We ran PBEsol on Cu2Zn3 (P-3m1) (on the lattice of Cu2Al3) and found that its mean density of states in a window of roughly ±0.2 eV centred on E$_{F}$ is 0.355 states/eV per atom, its intraband plasma frequency ω$_{p}$ (isotropic average) is 8.321 eV, its ħω_p,ab is 8.429 eV, its intraband plasma frequency ω$_{p}$ (E ∥ c) is 8.099 eV, its direction-averaged ρλ is 7.633 10⁻¹⁶ Ω m² and its basal-plane ρλ is 7.632 10⁻¹⁶ Ω m².

When SrPdF6 (Fm-3m) (on the lattice of CaPdF6) is calculated with DD-RSH-CAM, the computed lowest direct band-gap energy E$_{dir}$ is 9.255 eV.

When Cs$_{2}$HfCl$_{4}$Br$_{2}$ (I4/mmm) is calculated with SevenNet-l3i5 (machine-learned potential), the ΔH$_{f}$ is -2.0 eV atom⁻¹.

When BeZn2SeTe2 (P63mc) is calculated with r2SCAN, the average volume per atom is 25 Å3/atom.

We ran CAM-B3LYP on ScHfTaO$_{6}$ (P4$_{2}$nm) (ε = +4.5% along [100], all other strain components zero) and found that its computed lowest direct band-gap energy E$_{dir}$ is 8.210 eV.

When CoPt$_{8}$ (I4/mmm) is calculated with HSE06, the magnetic moment is 0.6 μB/atom.

When tetragonal PtS ((110)-plane biaxial strain: -2.4%) is calculated with PET-OMat-S (machine-learned potential) (remark: without LO-TO splitting), the top zone-centre optical mode is 468 cm-1.

We ran PBEsol on Cd$_{3}$In$_{2}$GaP$_{3}$Se$_{3}$ (Cm) and found that its effective mass of electrons is 0.05 m_0.

When MgZn$_{3}$S$_{3}$Te (P3m1) (at the lattice parameters of CdZn$_{3}$S$_{3}$Te) is calculated with GW (G0W0 from HSE06), the computed VBM–CBM gap is 1.6 eV.

When NiAs-type ScTe (-2% [1$\bar{1}$00] uniaxial strain) is calculated with HISS, the computed VBM–CBM gap is 0.0 eV.

We ran MGGAC on Y$_{2}$Ni$_{2}$GeSi (P$\bar{6}$m2) and found that its mean density of states in a window of roughly ±0.2 eV centred on E$_{F}$ is 0.931 states/eV per atom.

We ran HSE06 on Cr$_{3}$Co (Pmmm) and found that its average volume per atom is 11 Å3/atom.

We ran HSE06 on RhPd$_{3}$Zn$_{4}$ (P4/mmm) and found that its B$_{0}$ is 157 GPa.

When SnGe$_{4}$SSe$_{4}$ (R3m) (-1% [0001] uniaxial strain) is calculated with r2SCAN, the average volume per atom is 24 Å3/atom.

When FeNi$_{4}$ (I4/m) is calculated with RPA@PBEsol (remark: doubtful: it includes the strain energy of another functional's geometry), the ΔH$_{f}$ is -0.1 eV atom⁻¹.

We ran LDA (VWN) on AuAgSn$_{4}$ (P2/m) and found that its mean density of states in a window of roughly ±0.2 eV centred on E$_{F}$ is 0.452 states/eV per atom.

We ran PBEsol on MgLaY (I4mm) and found that its average volume per atom is 30 Å3/atom.

When Mo2RhNi (Pmmm) is calculated with PBEsol, the ΔH$_{f}$ is -0.1 eV atom⁻¹.

We ran PET-MAD-S 1.6 (machine-learned potential) on Rb$_{4}$BeP$_{2}$ (R$\bar{3}$m) and found that its ΔH$_{f}$ is -0.5 eV atom⁻¹.

We ran r2SCAN on HfZrRuZn (I4/mmm) and found that its ΔH$_{f}$ is -0.5 eV atom⁻¹.

When K2PdS2 (Cmc21) is calculated with r2SCAN, the lowest q = 0 optical phonon frequency ν$_{opt}$ (minus sign if imaginary) is 24.23 cm-1, the relative permittivity ε$_{r}$ (electronic contribution, averaged over directions) is 5.048 and the directionally averaged long-wavelength refractive index is 2.247.

We ran r2SCAN on SnPt2SSe5 (P3m1) (remark: doubtful: it includes the strain energy of another functional's geometry) and found that its ΔH$_{f}$ is -0.4 eV atom⁻¹.

We ran r2SCAN on NiPd$_{3}$Ag (C2/c) and found that its mean Pd–neighbor distance (12 nearest neighbors) is 2.747 angstrom and its mean Ni–neighbor distance (12 nearest neighbors) is 2.749 angstrom.

We ran PBEsol on MgZn$_{4}$Se$_{3}$Te$_{2}$ (Cm) (+2% (001) biaxial strain, out-of-plane dimension fixed) (remark: doubtful) and found that its relative permittivity ε$_{r}$ (electronic contribution, averaged over directions) is 7.571 and its directionally averaged long-wavelength refractive index is 2.752.